Crystal, Space group, Case, Theory, Remark, Result
TiNbSe, P4/nmm, "sheet, 2 layers", rVV10, -, WF 4.50 eV
Ti-Mo-Ru compound Ti₂MoRu, P4/mmm, "neutral Mo antisite on the Ti site, 32-atom supercell, referenced to the pure elements", r2SCAN+rVV10, -, formation energy E_f 0.45 eV
Sn₂PbGeSeTe₃, Pm, -, TASK, doubtful, directionally averaged hole effective mass (harmonic mean) 0.109 m_e
Cd₂Zn₃S₃Se₂, Imm2, -, GGA-PBEsol, -, lowest q = 0 optical phonon frequency ν_opt (minus sign if imaginary) 42.55 cm^-1
rubidium potassium thallium iodide (RbK₂Tl₃I₆), C2/m, -, r²SCAN, -, me* 0.43 m_e
Mg₂SiO₄, P3̄m1, "Mg-site Ir (site 1 of 2), substituted fraction x = 1/12", r²SCAN, -, substitution energy 8.30 eV
Sc5HfCu4, P4/mmm, "Zr substituting for Hf, 1 in 4", r²SCAN, -, substitution energy -0.11 eV
monoclinic Ba₂BiTaO₆, -, "Bi-site Nb, substituted fraction x = 1/4", HLE17, -, total spin magnetic moment of the cell 1.999 μ_B; highest spin magnetic moment among all atomic sites 1.397 μ_B
Ag₄TaVP₂O₁₂, Cm, -, r²SCAN, doubtful, directionally averaged hole effective mass (harmonic mean) 4.391 m_e
Pt₆TeSe₅, R32, -, HSE, doubtful: it includes the strain energy of another functional's geometry, enthalpy of formation -0.12 eV atom⁻¹
Ge₁₁C, C2, "Ge-site Al (site 6 of 6), substituted fraction x = 1/22", GGA-PBEsol, -, substitution energy -0.14 eV
Ag₃GeS₄, I4̄2m, "neutral He interstitial, 32-atom supercell, referenced to the pure elements", r²SCAN, -, formation energy E_f 0.65 eV